First-principles data

At the HSE06 level, tetragonal CdGa₂SiN₄ [No. 121] shows a calculated E_g^dir of 3.22 eV, a crystal density of 6.04 g/cm³ and an energy above the convex hull of competing phases of 91 meV/atom.

According to r²SCAN, tetragonal BaTiSi₂O₇ [No. 100] has a crystal density of 3.81 g/cm³, an energy above the convex hull of competing phases of 21 meV/atom and a cohesive energy of 6.48 eV/atom.